First-principles data

Mn2LiNa3Br4Cl4 in Pm was studied in MACE-MPA-0 (machine-learned potential), where its transverse wave speed c_T in a polycrystalline solid equals 1.722 km s⁻¹ and its Debye temperature (elastic) equals 191.6 K.

The (010) face of AgH3NBr in P21/m (5.9 Å thick film) was studied in r²SCAN, where its specific surface energy equals 0.13 J/m^2.